Ag₂GeS₃ (space group Cc)
functional: r2SCAN meta-GGA
me*: 0.16 mₑ

monoclinic NO2 (space group P21/c)
functional: r²SCAN+D3(BJ)
length of lattice vector c: 6.355 angstrom
crystallographic density Dx: 2.006 g cm⁻³
conventional unit-cell parameter β: 119.2 deg
experimental value: NO2 (solid, Im-3): density = 1.979 g/cm³ (78 K)

beta-Mo₂O₈Zr, uniaxial strain ∥ [001]: -2.25%, transverse dimensions constant
functional: LC-ωPBE
calculated lowest direct band-gap energy E_dir: 10.02 eV

AlFeGe (space group P4/nmm)
functional: DFT-LDA
calculated band gap Eg: 0.00 eV

N₄TaV₂Zr (space group Pmm2)
functional: r2SCAN meta-GGA
formation enthalpy: -1.31 eV atom⁻¹

As₂HgS₄ (space group C2/m)
functional: HSE06 hybrid DFT
calculated band gap Eg: 2.23 eV

Cu₁₀GeSn (space group C2/m), P = 6 GPa
functional: r2SCAN meta-GGA
cell volume per atom: 12.1 Å^3/atom

GaInRb₂S₄ (space group P2/m)
functional: SevenNet-l3i5 (machine-learned potential)
remark: without LO-TO splitting
highest-frequency Γ mode without LO–TO splitting: 288 cm-1